Calculated properties

thermal ALD of Mo on Mo(110) with Mo(EtCp)2H2 in the first half-cycle and N₂H₄ in the second, doses: 10 Pa for 2 s then 100 Pa for 10 s, with 5 s purges by a mean-field microkinetic model on r2SCAN+rVV10//rev-vdW-DF2 (worse than guessing on published processes) (remark: this model missed its lab check; the precursor already loosens a ligand as it lands; the model has no sink for the precursor's carbon, so any that stays limits growth; saturation is unsure, as dense layers rebuild the surface; no growth of Mo, with solid C favoured; that may be false, as this functional puts deposition too far uphill) => net Mo growth per cycle at 300 °C 0.00 atoms/nm²